Compound  Symmetry  Theory  States at the Fermi level [per eV per atom]
ZrTaAlC  P-3m1  DFT (r2SCAN)  0.32
Ti3TaC  C2/m  DFT (r2SCAN)  1.02